When a (100) slab of AuPb3 intermetallic (space group I-42m) (9.0 Å thick) is calculated with PBEsol, the work function is 3.87 eV. We ran HSE12s on a (100)-oriented Sn5Se5S surface (space group C2/m) (12.2 Å thick) and found that its work function is 5.34 eV. When a (110) slab of TiPt2CuAl2 intermetallic (space group P2/m) (11.3 Å thick) is calculated with r2SCAN, the work function is 4.45 eV. When a (110) slab of NbPd2 intermetallic (space group I4/mmm) (11.8 Å thick) is calculated with r2SCAN, the work function is 4.71 eV.